DFT results

We ran r²SCAN on Mn3B4 (#71) and found that its spin moment of Mn is 2.45 μB. Experimentally, it has an ordered moment of 0.44 μB (orthorhombic, for Mn, 4.2 K, Mn II site).